Sc3Cu4Ga2 (space group P-3m1) by r2SCAN -> spectral reflectance R(λ) at 450 nm 46 %, spectral reflectance R(λ) at 550 nm 50 %, spectral reflectance R(λ) at 633 nm 54 %, spectral reflectance R(λ) at 650 nm 56 %